First-principles data

* freestanding Hf₀.₅Zr₀.₅O₂ membrane with (011) faces and 8 cation layers, derived from the polar oIII polymorph (Pca2_1), polar axis c, Hf and Zr in alternate planes, at -3% biaxial strain, with 1 × (OH⁻ added on the positive face and H⁺ added on the negative face) per 35 Å² cell: r²SCAN+rVV10 (remark: not checked against measurements) E_surf (mean of both faces, relative to the equally strained crystal and free H2O at 0 K) 1.4 J/m², energy relative to the bulk monoclinic (P21/c) phase without strain and free H2O at 0 K 491.1 meV per cation, relative energy of the identically strained bulk counterpart (unstrained monoclinic P21/c bulk taken as zero) 115.3 meV per cation
* H–Cl pair (neutral atoms, isolated), b = 0 trajectory on the lowest electronic state found, as a function of relative translational energy: scalar-relativistic MP2 (remark: not checked against measurements) distance of closest approach at 1000 eV 0.1214 Å, distance of closest approach at 3000 eV 0.0567 Å
* OH-terminated amorphous Ta₂O₅ (4.7 OH nm⁻²), reaction O-[C4H12NSi]* + MoO2Cl2 → O-MoOCl2(O[C4H12NSi])* at a full inhibitor layer of bis(dimethylamino)dimethylsilane (bound by SiMe2(NMe2)2 + H* → SiC4H12N* + C2H7N; 3.1 per nm²), in-plane cell area 1.27 nm², pressure of the gas 10 Pa: transition-state theory on r²SCAN+rVV10 (remark: not checked against measurements; one patch of a glass that a learned potential made; the slab has a lower form; with estimated vibrations) log10(A / s⁻¹) for the reaction from the adsorbed state at 400 °C 13.2, log10 of the rate constant from the adsorbed state in s⁻¹ at 400 °C -3.5
* Ti₂CN [No. 141], Al_N center, ordered alloy: PBEsol on r²SCAN geometries (remark: not checked against measurements) E_sol(Al) vs. bulk Al and N₂ 7.74 eV
* Cl-terminated Si(001)-(2×1), reaction GeH2(g) + Cl* → GeH2Cl* (insertion in a surface bond) at a surface Ge atom next to Si, 2.36 nm² surface cell: transition-state theory on RPBE//r²SCAN+rVV10 (remark: not checked against measurements; a barrierless path may exist) base-10 logarithm of the per-site rate (s⁻¹, per free site) of barrier crossing from the gas at 1 Torr and 400 °C -0.8, base-10 logarithm of the per-site rate (s⁻¹, per free site) of barrier crossing from the gas at 1 Torr and 600 °C -0.2, base-10 logarithm of the per-site rate (s⁻¹, per free site) of barrier crossing from the gas at 1 Torr and 800 °C 0.2, base-10 logarithm of the per-site rate (s⁻¹, per free site) of barrier crossing from the gas at 1 Torr and 1000 °C 0.5
* OH-terminated amorphous SiO₂ (4.1 OH nm⁻²), reaction [C4H10O2Si]H* + RuO4 → [C4H10O2Si]ORuO2(OH)* at a full inhibitor layer of butyltrihydroxysilane (bound by Si(nBu)(OH)3 + H* → SiC4H11O2* + H2O; 2.8 per nm²), less one molecule per cell,, 1.45 nm² supercell: rev-vdW-DF2//r²SCAN+rVV10 (remark: not checked against measurements; one patch of a glass that a learned potential made; the slab has a lower form) reaction energy with the products still adsorbed, referenced to the separated reactants -1.16 eV
* the reaction Mo(CH2CHCH2)3* → Mo(CH2CHCH2)2* + CH2CHCH2* on Mo(110): r²SCAN+rVV10//rev-vdW-DF2 (remark: this method puts whole depositions too far uphill) ΔE of reaction with adsorbates at infinite separation -1.43 eV
* clean (111) facet of Cu, reaction Hf(NMe2)4 → C8H23HfN4* + H* (by C-H scission; Hf(NMe2)4 = tetrakis(dimethylamido)hafnium) at a full inhibitor layer of thiophene (bound by thiophene → C4H3S* + ½ H2; 4.7 per nm²), in-plane cell area 1.48 nm², pressure of the gas 10 Pa: transition-state theory on r²SCAN+rVV10 (remark: not checked against measurements; a product has no bond to the surface, and might desorb; an unconfirmed saddle; assumes that the H is carried off; the inhibitors move aside, over an unknown barrier; with estimated vibrations) log10 of the site-normalized net reaction rate in s⁻¹ at 150 °C, with competing channels neglected -21.3, log10 of the site-normalized net reaction rate in s⁻¹ at 250 °C, with competing channels neglected -18.3, log10 of the site-normalized net reaction rate in s⁻¹ at 350 °C, with competing channels neglected -16.2
* LuSi [Cmcm], Lu on Si's site paired with one Si vacancy: r²SCAN (remark: this method missed its lab check on diffusion in compounds) energy barrier for migration in the a direction, Em 3.54 eV, total activation enthalpy of diffusion along [100], ΔHf + ΔHm, at stoichiometry and 300 °C 8.67 eV, activation energy for migration along [001] 2.34 eV, defect formation energy plus migration barrier along the c axis, stoichiometric crystal at 300 °C 7.47 eV, activation energy for c-axis migration, measured from the lowest-lying metastable configuration on the path 1.03 eV
* Ag [Fm-3m], cleavage through a sheet of Ge on Ag sites in the (111) plane, 3.42 Ge per nm² or 1 per 4 primitive cells of the plane, neutral cell, cut between atomic planes 2.37 Å apart: PBEsol on rescaled r²SCAN geometries (remark: the same calculation in r2SCAN missed its lab check) E_seg per Ge atom (bulk → relaxed cleavage surface, negative values weaken cohesion) -0.34 eV, change in relaxed work of separation ΔW_sep/W_sep,0 relative to the pure crystal -9.2 %
* amorphous Ga2O3, Ga atom (bonded to 5 O; 2.94 Å from the defect) at an O vacancy holding one H (charge -1; as H on metal; the missing O was bonded to 3 Ga; nearest metals Ga at 1.5 Å, Ga at 1.7 Å, Ga at 2.2 Å, Ga at 2.9 Å and Ga at 3.4 Å): r²SCAN (remark: such values missed their lab check; a learned potential made the glass; metals trap two of the electrons, and in HSE06 such forms are almost never as stable as charge +1; includes a lasting rearrangement of the glass) NQCC C_Q for Ga-71 15.9 MHz, EFG tensor asymmetry 0.15
* O interstitial in 2:1:1 (In:Ga:Zn) amorphous In-Ga-Zn oxide, at a site where it rests at charge 0 as a peroxide ion, with O bonded to In at 2.19 Å, In at 2.19 Å, and O bonded to Zn at 1.94 Å, Zn at 2.04 Å, Fermi level at the conduction band minimum, against ½O2: DD-PBE0 (remark: a learned potential made the glass; not checked against measurements, and a related check on crystals missed; one site in one model) E_form, charge state 0 0.82 eV, E_form, charge state -2 -1.74 eV
* rutile TiO2 with 2 Ga for Ti and 1 W for Ti in 8 formula units, lowest arrangement found, stress-free, space group C2/m, the ideal rutile cell's axes a ≤ b, single domain at 0 K and fixed strain: LDA (remark: the same calculation in r2SCAN+rVV10 missed its lab check; functionals disagree on whether it's polar; its symmetry isn't settled; undoped rutile TiO2 comes out much too soft) dielectric constant along b between fields of ±1 MV/cm 170, induced dielectric polarization P_ind (E ∥ b, 1 MV/cm) 14.94 μC/cm2, energy-storage density W at E = 1 MV/cm (E ∥ b) 5.20 J/cm³
* InGaZnO₄ (amorphous), Ga atom (bonded to 4 O; to 5 O without the defect; 2.29 Å from the defect) at an O vacancy (charge 0; the missing O was bonded to 1 In and 3 Ga; nearest metals Ga at 1.8 Å, Ga at 2.3 Å, Ga at 2.3 Å, In at 2.4 Å and Ga at 3.6 Å): LAK on r²SCAN geometries (remark: such values missed their lab check; a learned potential made the glass; it may ionize in a larger cell) NQCC C_Q for Ga-71 29.8 MHz
* gaseous RuCl(CO), name: carbonylchlororuthenium: CCSD(T)//ωB97X-D3(BJ) (remark: not checked against measurements) VDE of the anion 2.71 eV
* single Al interstitial in amorphous SiO₂ containing one OH group for every six Si atoms, total charge +2, EF halfway between the band edges, sample mean over cells with the metal at each cell's lowest-energy site: DD-PBE0 on r²SCAN geometries (remark: not checked against measurements; the glass is a bond-switching model) solution energy relative to an isolated Al atom -2.67 eV